formula & space group & method & result \\
\hline
orthorhombic In1 N1 O1 Zn1 & Pmc2_1 & r2SCAN meta-GGA & elastic stiffness constant C44 37.2 GPa; elastic stiffness constant C55 44.5 GPa; elastic stiffness constant C66 48.0 GPa \\
tetragonal Ba1 F1 Ge1 In1 & P4/nmm & r2SCAN+rVV10 & elastic stiffness constant C11 96.9 GPa; elastic stiffness constant C12 32.5 GPa; elastic stiffness constant C13 32.9 GPa; elastic stiffness constant C33 57.4 GPa; elastic stiffness constant C44 21.8 GPa; elastic stiffness constant C66 28.0 GPa \\
monoclinic C9H12N2O2S & P2_1 & r2SCAN+rVV10 & elastic stiffness constant C44 8.8 GPa; elastic stiffness constant C55 6.2 GPa; elastic stiffness constant C66 6.6 GPa; elastic stiffness constant C15 2.5 GPa; elastic stiffness constant C25 -1.1 GPa; elastic stiffness constant C35 4.1 GPa \\
C4H22Cl3O10Pr & P-1 & r2SCAN+rVV10 & elastic stiffness constant C11 39.7 GPa; elastic stiffness constant C12 24.9 GPa; elastic stiffness constant C13 20.8 GPa; elastic stiffness constant C22 46.3 GPa; elastic stiffness constant C23 19.1 GPa; elastic stiffness constant C33 44.4 GPa \\
Mg3Ag3Au2 & Pmmm & r2SCAN meta-GGA & elastic stiffness constant C11 139 GPa; elastic stiffness constant C12 42.9 GPa; elastic stiffness constant C13 89.0 GPa; elastic stiffness constant C22 136 GPa; elastic stiffness constant C23 85.6 GPa; elastic stiffness constant C33 93.4 GPa \\
Sc6C2AsSe3 & C2/m & r2SCAN meta-GGA & elastic stiffness constant C46 -2.6 GPa \\
orthorhombic Ag1 Sc2 Zn3 & Pmm2 & r2SCAN meta-GGA & elastic stiffness constant C44 61.4 GPa; elastic stiffness constant C55 34.7 GPa; elastic stiffness constant C66 41.2 GPa \\
monoclinic CsMgCl3·6H2O & C2/c & r2SCAN meta-GGA & elastic stiffness constant C44 8.2 GPa; elastic stiffness constant C55 6.8 GPa; elastic stiffness constant C66 10.3 GPa; elastic stiffness constant C15 0.4 GPa; elastic stiffness constant C25 -0.1 GPa; elastic stiffness constant C35 -1.0 GPa \\
monoclinic Fe1 Si2 Y2 & C2/m & r2SCAN meta-GGA & elastic stiffness constant C46 4.5 GPa \\
orthorhombic Ga2 Pd1 Sc1 & Cmcm & r2SCAN meta-GGA & elastic stiffness constant C11 199 GPa; elastic stiffness constant C12 74.8 GPa; elastic stiffness constant C13 105 GPa; elastic stiffness constant C22 202 GPa; elastic stiffness constant C23 76.5 GPa; elastic stiffness constant C33 157 GPa \\
monoclinic Cu3 In3 O8 & P2_1/c & r2SCAN meta-GGA & elastic stiffness constant C44 45.8 GPa; elastic stiffness constant C55 58.6 GPa; elastic stiffness constant C66 64.0 GPa; elastic stiffness constant C15 6.3 GPa; elastic stiffness constant C25 -12.8 GPa; elastic stiffness constant C35 -21.9 GPa \\
trigonal C1 Sc1 Se1 Zr1 & P-3m1 & r2SCAN meta-GGA & elastic stiffness constant C11 270 GPa; elastic stiffness constant C12 72.3 GPa; elastic stiffness constant C13 75.0 GPa; elastic stiffness constant C33 274 GPa; elastic stiffness constant C44 103 GPa; elastic stiffness constant C14 5.2 GPa \\
rhombohedral Cr2 Ge1 S6 V1 & R3 & r2SCAN meta-GGA & elastic stiffness constant C15 -7.1 GPa \\
Ni2AuGe4 & R-3m & r2SCAN meta-GGA & elastic stiffness constant C11 177 GPa; elastic stiffness constant C12 103 GPa; elastic stiffness constant C13 74.8 GPa; elastic stiffness constant C33 238 GPa; elastic stiffness constant C44 30.7 GPa; elastic stiffness constant C14 -8.0 GPa \\
hexagonal O9 S3 Sc2 & P6_3/m & r2SCAN meta-GGA & elastic stiffness constant C11 18.9 GPa; elastic stiffness constant C12 10.0 GPa; elastic stiffness constant C13 8.2 GPa; elastic stiffness constant C33 104 GPa; elastic stiffness constant C44 21.2 GPa \\
YRhTeO6 & P-31c & r2SCAN meta-GGA & elastic stiffness constant C11 300 GPa; elastic stiffness constant C12 148 GPa; elastic stiffness constant C13 114 GPa; elastic stiffness constant C33 185 GPa; elastic stiffness constant C44 85.4 GPa; elastic stiffness constant C15 14.9 GPa \\
monoclinic F1 O5 V3 & Pc & r2SCAN+U & elastic stiffness constant C11 276 GPa; elastic stiffness constant C12 173 GPa; elastic stiffness constant C13 152 GPa; elastic stiffness constant C22 276 GPa; elastic stiffness constant C23 154 GPa; elastic stiffness constant C33 369 GPa \\
triclinic C24H24CuN6O8S2 & P-1 & r2SCAN+rVV10 & elastic stiffness constant C45 -5.5 GPa; elastic stiffness constant C46 -1.7 GPa; elastic stiffness constant C56 3.3 GPa \\
monoclinic Ga4 La3 Ni2 & C2/m & r2SCAN meta-GGA & elastic stiffness constant C46 1.0 GPa \\
ZrSiTe4 & Cmc21 & r2SCAN+rVV10 & elastic stiffness constant C11 94.1 GPa; elastic stiffness constant C12 13.8 GPa; elastic stiffness constant C13 14.3 GPa; elastic stiffness constant C22 32.0 GPa; elastic stiffness constant C23 16.2 GPa; elastic stiffness constant C33 80.1 GPa \\
monoclinic Mo1 O6 Sr2 Zr1 & P2_1/c & r2SCAN+U & elastic stiffness constant C44 79.6 GPa; elastic stiffness constant C55 71.4 GPa; elastic stiffness constant C66 90.4 GPa; elastic stiffness constant C15 -0.1 GPa; elastic stiffness constant C25 0.2 GPa; elastic stiffness constant C35 -2.4 GPa \\
MgZnNi4O8 & C2/m & r2SCAN+U & elastic stiffness constant C46 3.2 GPa \\
orthorhombic Al1 In1 Mg1 Zr1 & Pmmm & r2SCAN meta-GGA & elastic stiffness constant C44 66.1 GPa; elastic stiffness constant C55 71.0 GPa; elastic stiffness constant C66 65.4 GPa \\
monoclinic Cu1 Ir2 La4 & C2/m & r2SCAN meta-GGA & elastic stiffness constant C11 62.9 GPa; elastic stiffness constant C12 38.3 GPa; elastic stiffness constant C13 39.1 GPa; elastic stiffness constant C22 83.4 GPa; elastic stiffness constant C23 46.0 GPa; elastic stiffness constant C33 70.7 GPa \\